[HSE06 ΔSCF on r2SCAN+rVV10 geometries] hydroxylated monoclinic HfO2(-111), with 2.3 terminal OH and 2.3 bridging OH per nm², Se atom (in HSe; bonded to H, and to Hf of the surface; accepting an H bond from O) of reacted H2Se (split into HSe (on Hf) and H (on O)), coverage 0.76 per nm² (remark: its lab check passed, but had no case like this; its calibration, in a metal, may not carry over; other products may be lower): selenium 3d5/2 ionisation energy referred to the adsorbate-free surface's vacuum level after calibration against a single measured line = 59.02 eV
[r2SCAN+rVV10] SiMe3Cl adsorbed on Ir(111), with a quarter layer of O in fcc hollows (2×2), coverage 0.98 per nm², intact (remark: at best metastable, as a reacted form is lower in r2SCAN+rVV10): q_ads (Bader, net) = 0.14 e, work function shift upon adsorption = -1.31 eV
[r²SCAN] Ge in Fd3̄m, tensile axis ∥ [110], all other σij = 0: true axial stress σt under 15% tensile strain = 12.3 GPa, true axial stress σt under 17.5% tensile strain = 13.1 GPa, true axial stress σt under 20% tensile strain = 13.3 GPa, true axial stress σt under 22.5% tensile strain = 13.3 GPa, true axial stress σt under 25% tensile strain = 13.4 GPa, true axial stress σt under 27.5% tensile strain = 13.3 GPa
[r2SCAN+rVV10] Ta(NMe2)5 adsorbed on amorphous InGaZnO4 with 6.9 OH per nm², coverage 0.86 per nm², reacted: TaC10H31N5 (with H from the surface, on Ga and O) (remark: not checked against measurements; one small patch, and a learned potential made the glass; the surface is metastable, as it has a lower form; other products may be lower): reaction energy for chemisorption from the gas, with reaction at the surface (negative = exothermic) = -1.96 eV
[HSE06] beta-Si₃N₄, Rh incorporated on the Si sublattice (Rh_Si), ground-state configuration in each charge state (remark: the supercell may bias an open shell's anisotropy; not checked against measurements): strain derivative of the formation energy in charge state 0 under tensile biaxial strain in the (001) plane = -144 meV/%, strain sensitivity of the defect formation energy under [100] uniaxial tensile stress, signed minimum over orientations (q = 0) = -156 meV/%, highest slope of formation energy vs. tensile strain among defect orientations, uniaxial stress along [100], charge 0 = 18 meV/%
[r2SCAN+rVV10] a-SiO₂ surface at a coverage of 4.1 OH/nm², band of the O-H stretch of OH bonded to Si (2 modes per cell) at the reacting site after the step O-H* + O-HfCl3* → (O)2HfCl2* + HCl (earlier: HfCl4 binds at O-H and loses Cl as HCl), cell area 1.5 nm² (remark: one small patch, and a learned potential made the glass; the product may have lower forms): d_avg of the bonds involved in the stretching mode = 0.961 angstrom, Cartesian interatomic force constant along the bond = 50.4 eV/Å²
[optB88-vdW//rev-vdW-DF2] atomic Al adsorbed on Al/Ni-terminated NiAl(110) (remark: the same calculation in rev-vdW-DF2 missed its lab check): E_form relative to bulk Al = 0.12 eV
[RPBE//r2SCAN+rVV10] N-adsorbed Mo(110) (θ = 7.2 N/nm², initially adsorbate-free surface), 0.84 nm² surface cell (remark: r2SCAN+rVV10 missed its lab check on level shifts): electron work function = 4.91 eV, modification-induced work function change, ΔΦ = 0.53 eV
[B2GP-PLYP-D3(BJ)//ωB97X-D3(BJ)] reaction AlCl(NH₃)(g) → Al(NH₃)(g) + Cl(g) (remark: not checked against measurements; a structure keeps a stray imaginary mode): D_0 = 5.11 eV
[scalar-relativistic r2SCAN] isolated As⁰–Rb⁰ atom pair, positive sign corresponds to δ+ on Rb, lowest electronic state obtained: dipole moment at R = 1.3 Å = 4.78 D, dipole moment at R = 1.4 Å = 5.08 D, dipole moment at R = 1.5 Å = 5.37 D, dipole moment at R = 1.6 Å = 5.65 D, dipole moment at R = 1.8 Å = 6.15 D, dipole moment at R = 2 Å = 6.64 D
[HSE06] missing O atom with H added, near the boundary of amorphous HfO₂ on amorphous In₃GaZn₂O₈, d_int = 0.0 Å (in a-HfO₂, from interface #2) (remark: one site in one model): net spin magnetic moment in charge state +1 = 0.00 Bohr magnetons, minimum bond length at the H atom (H–In bond), charge state +1 = 1.844 angstrom, IAO partial charge on H (charge state +1) = -0.26 e
[a collision-limit estimate on ωB97M-V//PBE0-D3(BJ)] gas-phase reaction BCl2(OEt) → BCl2 + OEt (remark: not checked against measurements): upper bound on log10(k∞/s⁻¹) at 200 °C = -43.2, upper bound on log10(k∞/s⁻¹) at 300 °C = -32.2, upper bound on log10(k∞/s⁻¹) at 400 °C = -24.5
[PBE0-D3(BJ)] gas-phase reaction Y(dmamp)3 → Y(dmamp)2 + dmamp, dmamp: 1-dimethylamino-2-methyl-2-propoxo (remark: not checked against measurements; the functionals disagree widely): BDE_298 = 500.1 kJ mol⁻¹, reaction entropy change at 298 K, 1 bar = 229 J/(mol K)
[PBE0-D3(BJ)/SMD//B3LYP-D4] the aqueous cleavage of the Si-O bond of SiF3-OSi(OSiH3)3 (a cluster model of SiO2) by water, 3 further explicit waters, in pure water, associative path (remark: this method missed its lab check): relative Gibbs energy of intermediate 3 (adduct, 25 °C, separated reactants = 0) = 17.8 kJ mol⁻¹, Gibbs free energy of the fourth transition state (Si-O bond cleavage) relative to the separated reactants at 25 °C = 33.7 kJ mol⁻¹, product-complex free energy at 25 °C, referenced to the free reactants = 21.3 kJ mol⁻¹
[PW6B95-D3(BJ)//ωB97X-D3(BJ) (ωB97X-V for some structures)] gas-phase reaction MoCl5 + SiH3NHSiH3 → Mo(N(SiH3)2)Cl4 + HCl, second reactant: a molecular model of an imide bridge; surface modeled: silicon nitride (remark: not checked against measurements): Δ‡H at 298 K (doublet PES, referenced to separated reactants) = 25.0 kJ mol⁻¹
[r²SCAN] interstitial O in amorphous In-Ga oxide (In:Ga = 1:2), charge 0, as a peroxide ion, with O bonded to Ga at 1.83 Å, In at 2.26 Å, and O bonded to In at 2.14 Å, In at 2.45 Å (remark: a learned potential made the glass): bond length d(O-O) = 1.498 angstrom, ω_max of the defect (harmonic, host fixed) = 849 cm-1, average Bader charge of those O atoms = -0.70 e
[r2SCAN+rVV10] Sc-substituted polar orthorhombic ZrO₂ with Sc on 6.25% of cation sites and 1.56% of the O sites vacant to compensate it, (111) thin film, 0% epitaxial strain, one Zr₃₀Sc₂O₆₃ SQS supercell, lowest unconstrained path found for ferroelectric switching of 32 f.u.: V/N_cation at the transition state = 33.87 Å3, theoretical energy gap (at the transition state) = 4.28 eV
[rev-vdW-DF2//r2SCAN+rVV10] hydroxylated cubic bixbyite In₂O₃(111) with 3.4 bridging OH groups per nm², reaction O-H* + HfCl4 → O-HfCl3* + HCl (first ligand exchange), 1.78 nm² surface cell (remark: not checked against measurements): reactant adsorption energy (negative if bound) = -2.11 eV, E_rxn at the most stable site found (separated products vs. separated reactants) = -0.98 eV
[HISS] O at an interstitial site in amorphous In-Ga oxide (In:Ga = 3:1 at. ratio), EF = Ec, μ = ½E(O₂), O_a–O_b peroxo species when q = 0, r(O_a–Ga) = 2.04 Å, r(O_a–In) = 2.14 Å, r(O_b–In) = 2.16, 2.32, 2.40 Å (remark: a learned potential made the glass; not checked against measurements, and a related check on crystals missed; one site in one model): energy of formation for charge state 0 = 0.84 eV, energy of formation for charge state -2 = -0.95 eV
[optB88-vdW//rev-vdW-DF2] CH3C(C)CH2 adsorbed on Al-terminated Al3Ti(110) (remark: the same calculation in rev-vdW-DF2 missed its lab check): formation energy relative to CH₄(g) and H₂(g) = 3.70 eV
[ωB97X-D3(BJ)] gaseous SbOBr2⁻, singlet, anion of: dibromooxoantimony: interatomic distance d(Sb-O) = 1.811 angstrom, central atom–ligand distance d(Sb–Br) = 2.618 angstrom, Br-Sb-Br bond angle = 95 deg, minimum Br-Sb-O angle = 103 deg, largest Br–Sb–O bond angle = 104 deg
[optB88-vdW//r2SCAN+rVV10] amorphous Al₂O₃ with 7.2×10¹⁴ OH/cm², reaction C5H10F3OSi* + H* → C5H11F3OSi at a full inhibitor layer of (dimethylamino)dimethyl(3,3,3-trifluoropropyl)silane (bound by SiMe2(C2H4CF3)(NMe2) + H* → SiC5H10F3* + C2H7N; 1.8 per nm²), 1.11 nm² supercell (remark: r2SCAN+rVV10 missed its lab check on layers' densities and losses; one patch of a glass that a learned potential made; the slab has a lower form): energy barrier = 1.29 eV, heat of reaction at the DFT energy level (ΔE), to adsorbed products = 1.24 eV, reaction energy including product desorption = 2.81 eV, desorption energy of the gaseous by-product = 1.57 eV
[PBE0-D3(BJ)//ωB97X-D3(BJ)] product complex of the gas-phase silylation Pt(acac)2 + Si2H6 → Pt(SiH3)(acac) + SiH3OC(CH3)(CHC(CH3)(O)), singlet; acac: acetylacetonate (remark: not checked against measurements): ΔH(298 K) relative to separated reactants = -108.7 kJ mol⁻¹
[r²SCAN] In-Ga-Zn oxide (amorphous, 1:1:4 metal atomic ratio), O atom (bonded to 2 In and 1 Zn; 3.21 Å from the defect) at an O vacancy holding one H (charge +1; as H on metal; the missing O was bonded to 1 In and 2 Zn; nearest metals Zn at 1.8 Å, In at 2.0 Å, Zn at 3.0 Å, Zn at 3.1 Å and Ga at 3.1 Å) (remark: not checked against measurements; a learned potential made the glass; without the cell's charged background, about 0.2 eV higher per unit of positive charge; with the core hole its sign may differ): initial-state oxygen 1s core-electron binding energy minus its mean value in the film without defects = -0.15 eV, change in the atom's initial-state O 1s binding energy on introducing the defect = 0.11 eV